InGaZnO₄ in the amorphous state, O atom (bonded to 1 In and 3 Zn; 2.74 Å from the defect) at interstitial H (charge -1; as a hydroxyl; nearest metals Zn at 2.4 Å, Zn at 2.4 Å, Zn at 2.5 Å, In at 2.7 Å and Ga at 2.8 Å) by r2SCAN meta-GGA (remark: not checked against measurements; a learned potential made the glass; metals trap two of the electrons, and in HSE06 such forms are almost never as stable as charge +1; includes a lasting rearrangement of the glass; without the cell's charged background, about 0.2 eV higher per unit of positive charge; with the core hole its sign may differ) -> initial-state O 1s binding-energy shift (relative to its element's mean in the defect-free film) 0.10 eV, initial-state O 1s binding-energy shift (relative to the same atom without the defect) 0.42 eV